- ZrY2S5 [#63]: r2SCAN+rVV10 shifted to the HSE06 gap refractive index along the a axis at 589 nm 2.54, n_b(589 nm) 2.61, c-axis refractive index at 589 nm 2.70
- RhLa4O7 [#12]: HSE06 maximum absolute site-projected moment within Rh spheres 0.64 μ_B